Simulation summary

At the r2SCAN level, an ordered alloy with C on 1 of 16 Si sites in Si (No. 227) (Si₁₅C (F4̄3m), uncharged cell, stretched in the [111] direction with all other strains free to relax) shows an ε_trans (⊥ load, ⊥ [11̄0]) at ε_axial = +1% of -0.2 %, an ε_trans (⊥ load, ⊥ [11̄0]) at ε_axial = +2.5% of -0.4 %, an ε_trans (⊥ load, ⊥ [11̄0]) at ε_axial = +5% of -0.7 %, an ε_trans (⊥ load, ⊥ [11̄0]) at ε_axial = +7.5% of -1.1 %, an ε_trans (⊥ load, ⊥ [11̄0]) at ε_axial = +8.8% of -1.2 % and an ε_trans (⊥ load, ⊥ [11̄0]) at ε_axial = +10% of -1.3 %. According to r2SCAN, the Ni-Al compound NiAl (No. 221) (tensile axis ∥ [100], all other σij = 0) (remark: past the first instability in r2SCAN) has an ε_trans along [010] at ε_axial = +40% of -10.6 %, an ε_trans along [010] at ε_axial = +42.5% of -10.8 %, an ε_trans along [010] at ε_axial = +45% of -10.9 %, an ε_trans along [010] at ε_axial = +47.5% of -11.1 %, an ε_trans along [010] at ε_axial = +50% of -11.2 % and an ε_trans along [010] at ε_axial = +52.5% of -11.3 %. According to r2SCAN, Mo (Im-3m) (in tension along [111], other stresses relaxed) has an ε_trans (⊥ load, ⊥ [11̄0]) at ε_axial = +15% of -4.3 %, an ε_trans (⊥ load, ⊥ [11̄0]) at ε_axial = +17.5% of -4.8 % and an ε_trans (⊥ load, ⊥ [11̄0]) at ε_axial = +20% of -5.4 %. At the r2SCAN level, HfO2 (P21/c) (baddeleyite structure, axes a < b < c, β = 100°, in tension along [100], other stresses relaxed) shows an ε_trans (⊥ load, ⊥ [010]) at ε_axial = +11.2% of -2.4 % and an ε_trans (⊥ load, ⊥ [010]) at ε_axial = +11.6% of -2.4 %. At the r2SCAN level, WSi₂ (tungsten silicide) (No. 139) (C11b-type, [101] tensile loading, transverse and shear stresses relaxed) (remark: past the first instability in r2SCAN) shows an ε_trans (⊥ load, ⊥ [010]) at ε_axial = +12.5% of -1.2 %, an ε_trans (⊥ load, ⊥ [010]) at ε_axial = +15% of -1.3 % and an ε_trans (⊥ load, ⊥ [010]) at ε_axial = +17.5% of -1.5 %. According to r2SCAN, the Ru-Al compound RuAl (No. 221) ([111] tensile test at a constant confining pressure of 8 GPa, other stresses relaxed, stress and strain measured from the hydrostatically compressed state) (remark: run without spin, though a magnetic state lies lower at the highest stress; past the first instability in r2SCAN) has an ε_trans (⊥ load, ⊥ [11̄0]) at ε_axial = +30% of -7.5 %. According to r2SCAN, Cu (No. 225) ([100] tensile test at a constant confining pressure of 4 GPa, other stresses relaxed, stress and strain measured from the hydrostatically compressed state) (remark: past the first instability in r2SCAN) has an ε_trans along [010] at ε_axial = +40% of -6.8 %, an ε_trans along [010] at ε_axial = +42.5% of -6.9 % and an ε_trans along [010] at ε_axial = +45% of -7.0 %. According to r2SCAN, InP (indium phosphide) (No. 216) (tensile axis ∥ [110], all other σij = 0) has an ε_trans (⊥ load, ⊥ [001]) at ε_axial = +15% of 0.5 %, an ε_trans (⊥ load, ⊥ [001]) at ε_axial = +17.5% of 0.6 %, an ε_trans (⊥ load, ⊥ [001]) at ε_axial = +20% of 0.7 %, an ε_trans (⊥ load, ⊥ [001]) at ε_axial = +22.5% of 0.9 %, an ε_trans (⊥ load, ⊥ [001]) at ε_axial = +24.1% of 0.9 % and an ε_trans (⊥ load, ⊥ [001]) at ε_axial = +25% of 0.9 %. According to r2SCAN, LiNbO₃ (lithium niobium oxide) (No. 161) (LiNbO₃-type crystal, [0001] tensile test, cell otherwise free to relax) (remark: past the first instability in r2SCAN) has an ε_trans along [21̄1̄0] at ε_axial = +27.5% of -2.1 %. At the r2SCAN level, CoSi₂ (cobalt silicide) (No. 225) (fluorite structure, uniaxial tension along [221], all other stress components relaxed) shows an ε_trans along [11̄0] at ε_axial = +1% of -0.1 %, an ε_trans along [11̄0] at ε_axial = +2.5% of -0.3 %, an ε_trans along [11̄0] at ε_axial = +5% of -0.6 %, an ε_trans along [11̄0] at ε_axial = +7.5% of -0.9 %, an ε_trans along [11̄0] at ε_axial = +8.8% of -1.4 % and an ε_trans along [11̄0] at ε_axial = +10% of -1.9 %. At the r2SCAN level, TaN (tantalum nitride) (No. 187) (WC-type crystal, [101̄1] tensile test, cell otherwise free to relax) shows an ε_trans along [1̄21̄0] at ε_axial = +1% of -0.2 %, an ε_trans along [1̄21̄0] at ε_axial = +2.5% of -0.6 %, an ε_trans along [1̄21̄0] at ε_axial = +5% of -0.9 %, an ε_trans along [1̄21̄0] at ε_axial = +7.5% of -1.3 %, an ε_trans along [1̄21̄0] at ε_axial = +10% of -1.7 % and an ε_trans along [1̄21̄0] at ε_axial = +11.7% of -1.9 %. According to r2SCAN, Al (No. 225) (relaxed [100] tensile loading at a fixed hydrostatic pressure of −2 GPa, stress and strain measured from equilibrium at that pressure) (remark: past the first instability in r2SCAN) has an ε_trans (⊥ load, ⊥ [010]) at ε_axial = +20% of -3.5 %, an ε_trans (⊥ load, ⊥ [010]) at ε_axial = +22.5% of -3.6 %, an ε_trans (⊥ load, ⊥ [010]) at ε_axial = +25% of -3.7 %, an ε_trans (⊥ load, ⊥ [010]) at ε_axial = +27.5% of -3.8 %, an ε_trans (⊥ load, ⊥ [010]) at ε_axial = +30% of -4.0 % and an ε_trans (⊥ load, ⊥ [010]) at ε_axial = +32.5% of -4.1 %.